Simulation summary

- gaseous InMe2(OSiH3), name: dimethyl(siloxo)indium: G0W0@ωB97X-D3(BJ)//ωB97X-D3(BJ) (remark: not checked against measurements) binding energy of occupied level 14 (counted from the highest, with levels of like energy grouped) 28.8 eV
- gaseous Sb(vinyl)Cl2, name: dichloro(vinyl)antimony: G0W0@ωB97X-D3(BJ)//ωB97X-D3(BJ) (remark: not checked against measurements) binding energy of occupied level 14 (counted from the highest, with levels of like energy grouped) 25.4 eV
- gaseous Se(iPr)2, name: diisopropylselenium: G0W0@ωB97X-D3(BJ)//ωB97X-D3(BJ) (remark: not checked against measurements) binding energy of occupied level 14 (counted from the highest, with levels of like energy grouped) 21.4 eV, binding energy of occupied level 15 (counted from the highest, with levels of like energy grouped) 22.5 eV, binding energy of occupied level 16 (counted from the highest, with levels of like energy grouped) 25.0 eV, binding energy of occupied level 17 (counted from the highest, with levels of like energy grouped) 25.5 eV
- gaseous InMe2(SiMe3), name: dimethyl(trimethylsilyl)indium: G0W0@ωB97X-D3(BJ)//ωB97X-D3(BJ) (remark: not checked against measurements) binding energy of occupied level 14 (counted from the highest, with levels of like energy grouped) 23.2 eV, binding energy of occupied level 15 (counted from the highest, with levels of like energy grouped) 23.6 eV, binding energy of occupied level 16 (counted from the highest, with levels of like energy grouped) 23.7 eV
- gaseous GaF3(thf), name: trifluoro(tetrahydrofuran)gallium: G0W0@ωB97X-D3(BJ)//ωB97X-D3(BJ) (remark: not checked against measurements) binding energy of occupied level 14 (counted from the highest, with levels of like energy grouped) 21.1 eV, binding energy of occupied level 15 (counted from the highest, with levels of like energy grouped) 21.2 eV, binding energy of occupied level 16 (counted from the highest, with levels of like energy grouped) 25.3 eV, binding energy of occupied level 17 (counted from the highest, with levels of like energy grouped) 26.8 eV, binding energy of occupied level 18 (counted from the highest, with levels of like energy grouped) 26.8 eV, binding energy of occupied level 19 (counted from the highest, with levels of like energy grouped) 27.1 eV
- gaseous PhCN, name: benzonitrile: G0W0@ωB97X-D3(BJ)//ωB97X-D3(BJ) (remark: not checked against measurements) binding energy of occupied level 14 (counted from the highest, with levels of like energy grouped) 20.5 eV, binding energy of occupied level 15 (counted from the highest, with levels of like energy grouped) 21.1 eV, binding energy of occupied level 16 (counted from the highest, with levels of like energy grouped) 24.5 eV, binding energy of occupied level 17 (counted from the highest, with levels of like energy grouped) 27.3 eV, binding energy of occupied level 18 (counted from the highest, with levels of like energy grouped) 28.3 eV